{"compound": "Zr2NiS4", "space_group": "Cm, no. 8", "system": "under uniaxial strain of -4.5% in the [010] direction", "method": "PBEsol+DMFT", "calculated band-gap energy [eV]": 0.00}
{"compound": "Li3AgI4", "space_group": "Pmm2, no. 25", "method": "DSH", "calculated band-gap energy [eV]": 5.55}
{"compound": "Fe6GaIn", "space_group": "P4/mmm", "method": "rMS-RPBEl", "calculated band-gap energy [eV]": 0.00}
{"compound": "Sn4HfZr3S12", "space_group": "Pm", "method": "MS2", "calculated band-gap energy [eV]": 1.20}